A surface Si atom (bonded to 3 Si, and to Cl of the adsorbate; 0.4 Å below the adsorbate-free surface's top heavy atom) beside intact adsorbed AlMe2Cl on bare Si(100), with buckled dimers (p(2×2)) (coverage 0.85 per nm²) was studied in r2SCAN ΔSCF on r2SCAN+rVV10 geometries (remark: its lab check passed, but had no case like this; partly dissociated, with a bond stretched by over 18%; at best metastable, as a reacted form is lower), where its core-level Si 2p3/2 binding energy (from the vacuum level of the adsorbate-free surface, calibrated to one measured line) equals 105.07 eV, its core-level Si 2p3/2 binding-energy shift (relative to the substrate's own line) equals 0.83 eV, its initial-state part of the Si 2p3/2 shift (relative to the substrate's own line) equals 0.69 eV and its final-state (screening) part of the Si 2p3/2 shift (relative to the substrate's own line) equals 0.14 eV.
Within HSE06 ΔSCF on r2SCAN+rVV10 geometries, a Si atom (in C2H9N2Si; bonded to N and 2 C, and to O of the surface) of the adsorbed product of the step O-SiMe2(NMe2)* + N2H4 → O-SiMe2(NHNH2)* + HNMe2 (earlier: SiMe2(NMe2)2 binds at O-H and loses NMe2 as HNMe2) on α-cristobalite SiO2(101) with 4.9 single silanols per nm² (coverage 0.61 per nm²) (remark: its lab check passed, but had no case like this; the product may have lower forms) is found to have a core-level Si 2p3/2 binding energy (from the vacuum level of the adsorbate-free surface, calibrated to one measured line) of 106.98 eV and a core-level Si 2p3/2 binding-energy shift (relative to the substrate's own line) of -1.71 eV.